Computed values

According to SevenNet-l3i5 (machine-learned potential), MnP-type molybdenum monoarsenide in Pnma (+2.25% shear strain between [001] and [010]) has an energy relative to the unstrained cell of 1.065 meV/atom and a shear stress of 0.931 GPa.

According to PBEsol, Mg3MoN3 in Cmcm (+1.6% biaxial strain in the (001) plane, other dimensions held) has a density of states within about 0.4 eV of the Fermi level of 0.156 states/eV per atom, an energy relative to the unstrained cell of 5.873 meV/atom and a mean in-plane stress, positive in tension of 5.030 GPa.

At the r²SCAN+rVV10 level, zirconium aluminum nitride (Zr3AlN) in Cmcm shows a density of states within about 0.2 eV of the Fermi level of 0.525 states/eV per atom.

At the TPSS level, Cd2Sn3O8 in C2/m (remark: doubtful: it includes the strain energy of another functional's geometry) shows a formation energy of -1.51 eV/atom.

At the SevenNet-0 (machine-learned potential) level, the Ni-Pt-Ag compound Ni3Pt2Ag in Cm shows a volume of 13.7 Å³/atom.

According to MACE-MPA-0 (machine-learned potential), Ho1 I1 O4 Y2 in P4/mmm (remark: without LO-TO splitting) has a highest zone-center phonon of 550 cm-1.

At the r²SCAN+SOC level, scandium magnesium germanide (Sc2Mg3Ge) in Pm (on the lattice of Sc2Pb3Ge) shows a density of states within about 0.2 eV of the Fermi level of 0.520 states/eV per atom.

According to r²SCAN, zirconium nickel germanide (ZrNiGe) in P4/nmm (at 10 GPa) has a theoretical band gap of 0.00 eV.

According to PBEsol, barium calcium tin oxide (BaCaSn2O6) in Amm2 has a formation energy of -2.28 eV/atom.

According to PET-OMat-S (machine-learned potential), Ge4 Si7 Sn1 in P3m1 (+3% biaxial strain in the (0001) plane) has an energy relative to the unstrained cell of 19.13 meV/atom and a mean in-plane stress, positive in tension of 4.258 GPa.

At the r²SCAN level, the Pt-Au-Ag compound Pt4Au2Ag3 in C2/m shows a theoretical band gap of 0.00 eV.

According to vdW-DF2, K3Rb3H4Br2 in C2 (remark: doubtful) has a hole mass (harmonic mean over directions) of 3.290 m_e.

At the WC level, Li2AgF3 in P-3m1 shows a volume of 10.1 Å³/atom.

At the MACE-MPA-0 (machine-learned potential) level, lead mercury telluride (Pb4HgTe5) in C2/m (remark: without LO-TO splitting) shows a highest zone-center phonon of 103 cm-1.

According to r²SCAN, magnesium silicide (Mg2Si) in Fm-3m has a lowest optical phonon at the zone centre (negative if imaginary) of 266.6 cm⁻¹.

At the HSEsol level, the Rh-Ir compound Rh4Ir in R-3m shows a theoretical band gap of 0.00 eV.

According to PBEsol, Co5AlSi4 in P4/mmm has a magnetic moment of 0.19 μB/atom.

At the vdW-DF2 level, the Pt-Cu-Ga-In compound PtCuGaIn in F-43m shows a density of states within about 0.2 eV of the Fermi level of 0.255 states/eV per atom and a mean Fermi velocity of 10.13 10⁵ m/s.

At the r²SCAN level, CsInMo2O8 in P-3m1 (-1.2% uniaxial strain along [11-20]) shows an energy relative to the unstrained cell of 0.595 meV/atom and a uniaxial stress, positive in tension of -0.704 GPa.

According to LDA, lead iridium fluoride (PbIrF6) in R-3 has a theoretical band gap of 0.00 eV.

At the PBEsol level, TiNbO4 in I-4m2 (+6.75% shear strain between [100] and [001]) shows a density of states within about 0.2 eV of the Fermi level of 0.594 states/eV per atom, a spin polarisation near the Fermi level of 51.98 %, a largest spin moment on one atom of 0.393 μB, an energy relative to the unstrained cell of 5.125 meV/atom and a shear stress of 2.132 GPa.

According to PBEsol, the Zn-Cu compound Zn7Cu in Fmmm (remark: without LO-TO splitting) has a highest zone-center phonon of 214 cm-1.

According to r²SCAN+D3(BJ), copper indium chloride (CuInCl4) in C2/m has a mean distance from the Cl site to its 3 nearest neighbours of 2.539 Å.

At the r²SCAN level, V4AlB5 in Amm2 shows a longest distance from V to its first shell of neighbours of 2.374 Å.

At the rev-vdW-DF2 level, C4H5N3Se in P-1 shows a volume of 11.1 Å³/atom.

According to r²SCAN, strontium calcium cobalt sulfide (Sr2CaCoS6) in P21/c (on the lattice of Sr2CaIrS6) has a bulk modulus of 49 GPa.

According to MEAM (force field), the Fe-Mn compound Fe5Mn3 in I4/mmm has a volume of 11.9 Å³/atom.

At the r²SCAN level, calcium zirconium nitride (CaZrN2) in R-3m shows a bulk modulus of 175 GPa.

At the optPBE-vdW level, the Mn-Pd compound MnPd2 in C2/m shows a magnetic moment of 0.00 μB/atom.

At the r²SCAN level, Be1 S3 Te1 Zn3 in Imm2 (Cm order with 42% unlike pairs) shows an electron effective mass of 0.24 m_e.

According to r²SCAN, the Ta-W compound TaW8 in I4/mmm has a volume of 16.2 Å³/atom.

According to rev-vdW-DF2, GaNbF8 in Cmmm has an onset of strong absorption (10 per μm) of 5.415 eV, a reflectance at 589 nm of 7.219 %, a refractive index at 589 nm of 1.735, an extinction coefficient at 589 nm of 0.000, a refractive index at 193 nm of 1.544 and an extinction coefficient at 193 nm of 1.108.